At the r2SCAN-D4//ωB97X-D3(BJ) level, the gas-phase dissociation YCp2H → YCpH + Cp (remark: not checked against measurements) shows a BDE(0 K) of 4.43 eV.